compound  space group  system  expt.  functional  result
B2 PdAl  Pm-3m  +1.6% biaxial strain in the (001) plane, other dimensions held  -  DFT (LDA)  calculated E_gap 0.00 eV
La3Co2Sn7  Cmmm  -  -  DFT-PBEsol  ΔH_f -0.64 eV per atom
cubic K1 Nb1 O3  Pm-3m  -0.5% [001] uniaxial strain  unstrained K1 Nb1 O3 (Amm2): refractive index = 2.3  DFT-PBEsol  threshold energy for strong absorption (10 per micrometer) 2.413 eV; reflectance at 589 nm 24.01 %; n(589 nm) 2.921; extinction coefficient k at 589 nm 0.024; n(193 nm) 1.817
LaLuGeN2O2  P3m1  -  -  DFT-PBEsol  m_e* 0.48 m_e
orthorhombic Co1 Cu5 Pd3  Imm2  at 5 gigapascals  -  DFT-PBEsol  a 3.497 Å; b 7.964 Å; c lattice constant 7.843 Å; mass per unit volume 10.58 g/cm³; mean nearest-neighbour distance 2.530 Å; distance from palladium to the closest atom in its first coordination shell 2.549 Å
α-HgS  -  +1.5% shear deformation between [1-100] and [11-20]  unstrained HgS (β, F-43m): electron mass = 0.028 m_e  HSE06+D3  m_e* 0.54 m_e
cubic Cr4 In1 Ni1 Se8  F-43m  uniaxial strain ∥ [001]: +2.25%, transverse dimensions constant  -  BEEF-vdW  net magnetic moment μ 0.92 Bohr magnetons per atom
monoclinic Li2 Mn1 Se4 Zr1  P2/m  (001)-layered antiferromagnetic order  -  DFT-r2SCAN  max. atomic spin moment m_s 4.406 μ_B; energy difference ΔE with respect to the ferromagnetically initialised state -1.33 meV per Mn atom; density of electronic states g(E) within roughly 0.4 eV on either side of the Fermi level 0.103 states/eV per atom